formula  case  theory  remark  result
clean Al(111) surface after addition of 1.2 H/nm²  recoil ejection of AlH from the surface, kick along the outward normal to the group AlH as a whole, which has 9 Al-Al and 2 H-Al bonds to the surface and whose Al lies 0.86 Å below the highest atom, 0.83 nm² cell at 0 K  DFT-r2SCAN  -  mean length of its Al-Al bonds to the surface (before the kick) 2.85 Å; mean length of its H-Al bonds to the surface (before the kick) 1.89 Å; total Bader charge of the group (before the kick) -0.66 e; Bader charge of the kicked Al (before the kick) 0.32 e; mean Bader charge of the Al bonded to it (before the kick) 0.08 e
otherwise hydrogen-covered silicon (110) face  band of the twist of BH2 bonded to two Ge (mixed with the wag of H bonded to B and Ge; one mode per cell) at the reacting site after the step B2H6(g) → BH3* + BH3(g) (at two bonded surface atoms (bare Ge and bare Ge)), simulation cell of 1.3 nm²  r²SCAN+rVV10  the product may have lower forms  harmonic wavenumber 948 cm-1; harmonic wavenumber with D in place of H 686 cm-1